Calculated properties

[r²SCAN+U] MnV₂SbO₈ [Cmmm]: modulus of rigidity (G) = 96.8 GPa, elastic modulus = 255 GPa, Poisson's ratio = 0.32, ρ = 5.45 g/cm³, inverse volume compressibility = 231 GPa, A^U = 2.2
[r2SCAN] Cu₆FeGeSe₈ [F4̄3m]: modulus of rigidity (G) = 18.1 GPa, elastic modulus = 50.1 GPa, Poisson's ratio = 0.38, ρ = 5.68 g/cm³, inverse volume compressibility = 71.7 GPa, A^U = 0.94
[r²SCAN+rVV10] C₂₄H₂₆Cl₂CoN₄O₁₆ [P1̄]: modulus of rigidity (G) = 5.8 GPa, elastic modulus = 15.6 GPa, Poisson's ratio = 0.34, ρ = 1.81 g/cm³, inverse volume compressibility = 14.7 GPa, A^U = 5.4
[r2SCAN] Ni6Si2B [P-62m]: modulus of rigidity (G) = 86.7 GPa, elastic modulus = 232 GPa, Poisson's ratio = 0.34, ρ = 7.73 g/cm³, inverse volume compressibility = 231 GPa, A^U = 1.9
[r2SCAN] ScHfRh₂ [P4/mmm]: modulus of rigidity (G) = 22.0 GPa, elastic modulus = 63.2 GPa, Poisson's ratio = 0.43, ρ = 10.5 g/cm³, inverse volume compressibility = 160 GPa, A^U = 21
[r2SCAN] BaGeO₃ (barium metagermanate) [P1̄]: modulus of rigidity (G) = 22.2 GPa, elastic modulus = 59.5 GPa, Poisson's ratio = 0.34, ρ = 5.02 g/cm³, inverse volume compressibility = 62.4 GPa, A^U = 2.2 [experiment: BaGeO3 (hexagonal): density = 4.73 g/cm³]
[r2SCAN] La₃Rh₂PtIn₃ [P6̄2m]: modulus of rigidity (G) = 29.4 GPa, elastic modulus = 79.8 GPa, Poisson's ratio = 0.36, ρ = 9.13 g/cm³, inverse volume compressibility = 92.1 GPa, A^U = 0.36
[r²SCAN+rVV10] C₆H₁₈N₂O₆S₂Zn [C2/c]: modulus of rigidity (G) = 8.2 GPa, elastic modulus = 21.7 GPa, Poisson's ratio = 0.32, ρ = 1.75 g/cm³, inverse volume compressibility = 16.4 GPa, A^U = 2.3